r²SCAN gives Ir on In's site in InAl7N8 [Cm] (an ordered alloy) (remark: the spin is unsure) an unpaired-spin count for q = +2 of 0.0, an unpaired-spin count for q = +1 of 1, an unpaired-spin count for q = 0 of 2, an unpaired-spin count for q = -1 of 3, an unpaired-spin count for q = -2 of 2 and a local magnetic moment on the Ir atom in charge state +1, within its PAW sphere of 0.54 μ_B. r2SCAN+rVV10 predicts that one He atom in amorphous GeSe (at one cell's lowest site, centred 2.89 Å from the nearest atom of the undisturbed glass, closest contact He to Se 2.93 Å, at rest) (remark: a learned potential made the glass) has a highest harmonic eigenfrequency of the guest with the glass immobilised of 260 cm^-1, a 2nd highest harmonic frequency from the guest-only partial Hessian of 160 cm^-1 and a 3rd highest harmonic frequency from the guest-only partial Hessian of 110 cm^-1. RPBE ΔSCF on r2SCAN+rVV10 geometries gives a Cl atom (in Cl4W; bonded to W, and to 2 Cu of the surface) of the adsorbed product of the step WCl5 → WCl4* + Cl* on clean Cu(111) (coverage = 1.14/nm2) (remark: not checked against measurements; may be in another magnetic state; the product may have lower forms) a BE(Cl 2p3/2) + Φ(adsorbate-free surface) − BE(Cl 2p3/2, Cl bonded to H in HCl gas) of -4.31 eV. r²SCAN predicts that a Ga atom (bonded to 4 O; 3.36 Å from the defect) at interstitial H (charge -1; as a hydroxyl; nearest metals Ga at 2.4 Å, In at 2.8 Å, Ga at 2.9 Å, Ga at 3.1 Å and Ga at 3.4 Å) in amorphous InGaO_x (In/Ga = 1/2) (remark: such values missed their lab check; a learned potential made the glass; metals trap two of the electrons, and in HSE06 such forms are almost never as stable as charge +1) has a NQCC C_Q for Ga-71 of -14.8 MHz and a quadrupole asymmetry parameter η of 0.33. r²SCAN predicts that an SnS-type monolayer of SiS (in a form with the polar displacement along the diagonal, on its own relaxed lattice) (remark: not checked against measurements; the gap closes away from the polar form, so it's sensitive to the k-mesh; the gap closes, so it's sensitive to the k-mesh) has a relative energy (polar phase set to zero) of 449.85 meV per 4-atom cell. r2SCAN ΔSCF on r2SCAN+rVV10 geometries gives a Cl atom (bonded to 2 Zr of the surface) of reacted SiMeCl3 (split into CH3Cl2Si (on O and Zr) and Cl (on Zr)) on clean monoclinic ZrO2(-111) surface (coverage = 0.75/nm2) (remark: its lab check passed, but had no case like this; other products may be lower) a binding energy Eb of the chlorine 2p3/2 level with respect to the vacuum level of the surface without adsorbates (calibrated to one measured line) of 203.34 eV. r2SCAN+rVV10//rev-vdW-DF2 predicts that CH3N(CH2)CH3 adsorbed on the (100) facet of NiAl with Al as the terminating layer (remark: the same calculation in rev-vdW-DF2 missed its lab check) has a ΔEf (vs. CH4(g), NH3(g), H2(g)) of 1.46 eV. harmonic transition-state theory on optB88-vdW//rev-vdW-DF2 predicts that the reaction Ru(hfac)2(CO)2* → Ru(CF3C(O)CC(CF3)O)(hfac)(CO)2* + H* on Ru(0001) precovered with 3.8 NH per nm² (1.59 nm² cell, hfac: hexafluoroacetylacetonate) (remark: the same calculation in rev-vdW-DF2 missed its lab check on clean surfaces' barriers; any barrier to entering the layer is left out; may be too fast, as any rise to the separated fragments isn't counted) has a log10 γ (reaction probability per gas-phase collision with the surface, no blocking by the layer, 300 °C) of 0.0. rev-vdW-DF2//r2SCAN+rVV10 predicts that the ligand transfer F* + AlCl2(CH3) → Cl* + AlFCl(CH3), which hands Cl to a top La atom (originally bonded to 9 F) on LaF3(0001) (1.33 nm² cell) (remark: not checked against measurements) has a ΔE_ads before reaction (negative if bound) of -1.91 eV. HSE06 gives Hf-site Zr neighboring Hf-site In in monoclinic hafnium oxide (charge +1, spin 1, about C1 symmetry, nucleus: Zr with 7 O at 2.04 to 2.22 Å, part of the defect, 2.15 Å from the atom with the most spin) a N↑ − N↓ in the atom's Voronoi cell of -0.017 electrons, a spin-up minus spin-down s occupation in the atom's PAW sphere of -0.003 electrons, a net p-electron spin within the atom's projector augmented-wave sphere of -0.001 electrons and a d contribution to the site's PAW-sphere spin magnetisation of -0.013 electrons. r²SCAN gives the F interstitial neighboring Si-site Sc in 4H-silicon carbide (4H polytype, charge -2, Cs symmetry, local vibrational mode: the 3rd highest of 4, mostly of atoms other than the defect's F, in a phonon gap) (remark: its lab check passed, but had no case like this) a harmonic frequency of 670 cm^-1. RPBE//rev-vdW-DF2 gives the reaction Si2H6* → SiH3SiH2* + H* on Ni/Si-terminated NiSi(010) (axes b < a < c) (remark: an adsorbate has partly split; further bonds break past the saddle) an intrinsic activation energy of the surface step, from the adsorbed reactant of 0.27 eV.